Compound; Space group; System; Method; Result
Co1 Ga1 Ru1 Ta1; F-43m; ε_biax = +2% in the (111) plane; hybrid DFT (HSE06); magnetic moment per atom 0.25 Bohr magnetons per atom
Al3 Rh2; Fddd; -; DFT-PBEsol; ΔHf -0.84 eV per atom
CdHgGe2P3As; P1; -; DFT (r2SCAN); ΔHf -0.08 eV per atom
Cr1 O6 Pd2; C2/m; FM state; r2SCAN+rVV10; magnetic moment per atom 0.22 Bohr magnetons per atom
Al5 Ru2 Ti1; Cm; -; optB88-vdW; DOS within ~0.2 eV of EF 0.602 states/eV per atom
O2 Sr1; I4/mmm; external pressure of 12 GPa; DFT-PBEsol; reciprocal of the direction-averaged inverse hole effective mass 2.167 mₑ
As2 Ga3 In2 Sb3; R3m; (0001) biaxial strain, ε∥ = +1.6%, ε⊥ = 0; hybrid DFT (HSE06); calculated VBM–CBM gap 0.00 eV
Co2 Ge2 Pd1 Pt1; P3m1; -; DFT-PBEsol; "DOS within ~0.2 eV of EF 0.749 states/eV per atom; Voigt–Reuss–Hill shear modulus 42.15 GPa; Young's modulus (Voigt–Reuss–Hill average) 117.5 GPa; elastic stiffness constant C11 296.3 GPa; elastic stiffness constant C12 212.7 GPa; elastic stiffness constant C13 148.7 GPa"
InSc7N8; R-3m; -; hybrid DFT (HSE06); calculated minimum direct band gap 2.220 eV
Ca1 Mg1 S1 Te1; Amm2; -; DFT-PBEsol; volume per atom 25.9 Å^3/atom
O3 Pb1 Zr1; R-3; +1% uniaxial deformation along [0001]; DFT (r2SCAN); "reciprocal of the direction-averaged inverse hole effective mass 0.811 mₑ; total energy per atom referenced to zero strain -0.084 meV atom⁻¹; uniaxial tensile stress (negative in compression) 0.097 GPa"
Al1 Be2 Cu1 Te4; I-42m; -; DFT-PBEsol; θD from elastic constants 280.6 K